anatase (TiO$_2$), [100] axis strained uniaxially by -1%
functional: LAK
onset of strong absorption (10 per μm): 3.347 eV
reflectance at 589 nm: 19.64 %
refractive index at 589 nm: 2.592
extinction coefficient at 589 nm: 0.000
refractive index at 193 nm: 1.952
extinction coefficient at 193 nm: 1.025
experimental value: unstrained TiO2 (anatase, I41/amd): refractive index = 2.5 (visible light, approximate average value)

rhombohedral SrBi$_2$HfO$_6$ [R3]
functional: v2-sregTM
onset of strong absorption (10 per μm): 3.390 eV
reflectance at 589 nm: 17.95 %
refractive index at 589 nm: 2.470
extinction coefficient at 589 nm: 0.000
refractive index at 193 nm: 1.923
extinction coefficient at 193 nm: 1.524

hexagonal KCuSe [P6$_3$/mmc]
functional: DFT (r2SCAN)
onset of strong absorption (10 per μm): 3.083 eV
reflectance at 589 nm: 18.43 %
refractive index at 589 nm: 2.442
extinction coefficient at 589 nm: 0.355
refractive index at 193 nm: 2.034
extinction coefficient at 193 nm: 1.162

rhombohedral RbIF$_6$ [R$\bar{3}$m]
functional: revM11
onset of strong absorption (10 per μm): 10.46 eV
reflectance at 589 nm: 3.262 %
refractive index at 589 nm: 1.441
extinction coefficient at 589 nm: 0.000
refractive index at 193 nm: 1.517
extinction coefficient at 193 nm: 0.000

orthorhombic MgCdTe$_2$ [Amm2]
functional: revM11
onset of strong absorption (10 per μm): 6.556 eV
reflectance at 589 nm: 10.87 %
refractive index at 589 nm: 1.984
extinction coefficient at 589 nm: 0.000
refractive index at 193 nm: 2.643
extinction coefficient at 193 nm: 0.053

hexagonal SnS$_2$ [P$\bar{6}$m2]
functional: GW (G₀W₀@r2SCAN)
onset of strong absorption (10 per μm): 2.642 eV
reflectance at 589 nm: 26.02 %
refractive index at 589 nm: 3.074
refractive index at 193 nm: 2.990
extinction coefficient at 193 nm: 1.668
experimental value: SnS2 (P-3m1): refractive index = 2.85 (in the basal plane)

MoO3-II [P21/m]
functional: M06
onset of strong absorption (10 per μm): 5.195 eV
reflectance at 589 nm: 15.39 %
refractive index at 589 nm: 2.291
extinction coefficient at 589 nm: 0.000
refractive index at 193 nm: 3.221
extinction coefficient at 193 nm: 1.383
experimental value: MoO3 (Pnma): refractive index = 2.3

tetragonal BeCaO$_2$ [I$\bar{4}$2d], (001) plane strained biaxially by +1.5%
functional: DD-PBE0
onset of strong absorption (10 per μm): 8.345 eV
reflectance at 589 nm: 7.380 %
refractive index at 589 nm: 1.746
extinction coefficient at 589 nm: 0.000
refractive index at 193 nm: 1.946
extinction coefficient at 193 nm: 0.000

Cs2KRhCl6 [Fm-3m], on the lattice of Cs2AgRhCl6
functional: DFT (PBEsol)
onset of strong absorption (10 per μm): 3.562 eV
reflectance at 589 nm: 13.54 %
refractive index at 589 nm: 2.164
extinction coefficient at 589 nm: 0.012
refractive index at 193 nm: 1.890
extinction coefficient at 193 nm: 0.219

tetragonal MgPb$_3$S$_2$SeTe [I4mm], [110] axis strained uniaxially by +0.8%
functional: DFT (PBEsol)
onset of strong absorption (10 per μm): 1.410 eV
reflectance at 589 nm: 49.38 %
refractive index at 589 nm: 4.825
extinction coefficient at 589 nm: 2.050
refractive index at 193 nm: 1.245
extinction coefficient at 193 nm: 1.956

tetragonal Ag$_2$Li$_2$TiS$_4$ [I$\bar{4}$2m], [001] axis strained uniaxially by -1%
functional: PBE0
onset of strong absorption (10 per μm): 4.033 eV
reflectance at 589 nm: 16.19 %
refractive index at 589 nm: 2.347
extinction coefficient at 589 nm: 0.000
refractive index at 193 nm: 1.496
extinction coefficient at 193 nm: 1.364

CuAu-ordered CuInS$_2$ [P$\bar{4}$m2], (001) plane strained biaxially by +1.6%
functional: DFT (r2SCAN)
onset of strong absorption (10 per μm): 1.850 eV
reflectance at 589 nm: 25.09 %
refractive index at 589 nm: 2.795
extinction coefficient at 589 nm: 0.724
refractive index at 193 nm: 2.032
extinction coefficient at 193 nm: 1.909
experimental value: unstrained CuInS2 (chalcopyrite, I-42d): refractive index = 2.6

orthorhombic AsF$_3$ [Ama2]
functional: rev-vdW-DF2
onset of strong absorption (10 per μm): 5.516 eV
reflectance at 589 nm: 6.387 %
refractive index at 589 nm: 1.676
extinction coefficient at 589 nm: 0.000
refractive index at 193 nm: 1.524
extinction coefficient at 193 nm: 0.969

trigonal SrBi$_2$O$_6$ [P$\bar{3}$1m], [11$\bar{2}$0] axis strained uniaxially by +2%
functional: mBJ
onset of strong absorption (10 per μm): 3.189 eV
reflectance at 589 nm: 11.95 %
refractive index at 589 nm: 2.056
extinction coefficient at 589 nm: 0.000
refractive index at 193 nm: 1.970
extinction coefficient at 193 nm: 0.729

rhombohedral Mn$_3$WO$_6$ [R$\bar{3}$]
functional: optB88-vdW+U
remark: not the ground state
onset of strong absorption (10 per μm): 2.037 eV
reflectance at 589 nm: 26.04 %
refractive index at 589 nm: 2.948
extinction coefficient at 589 nm: 0.597
refractive index at 193 nm: 2.125
extinction coefficient at 193 nm: 0.835

monoclinic Y$_3$AsS$_3$ [Cm], at the lattice parameters of In$_3$AsS$_3$
functional: hybrid DFT (HSE06)
onset of strong absorption (10 per μm): 2.891 eV
reflectance at 589 nm: 19.44 %
refractive index at 589 nm: 2.577
extinction coefficient at 589 nm: 0.000
refractive index at 193 nm: 2.025
extinction coefficient at 193 nm: 1.533